First-principles data

Q: What does HSE give for HfSnPt$_{2}$S$_{8}$ (space group P2/m) (-1% biaxial strain in the (001) plane)?
A: The calculated minimum direct band gap is 1.623 eV.

Q: What does r²SCAN give for NaBaLaBr$_{6}$ (space group P3) (+1% biaxial strain in the (0001) plane)?
A: The calculated minimum direct band gap is 3.584 eV.

Q: What does HSE give for Zn3In2Se6 (space group R3) (+1.5% uniaxial strain along [11-20])?
A: The calculated minimum direct band gap is 1.885 eV, the orientationally averaged effective hole mass (harmonic average) is 0.408 m_0, the E(ε) − E(0) is 0.972 meV atom⁻¹ and the stress along the uniaxial loading direction (positive for tension) is 0.836 GPa.

Q: What does HSE give for Be$_{3}$CdS$_{4}$ (space group P-43m) (on the lattice of Be3ZnS4)?
A: The calculated minimum direct band gap is 4.043 eV.